Computed values

1. Na₃Pd in I4/mmm: r²SCAN theoretical band gap 0.00 eV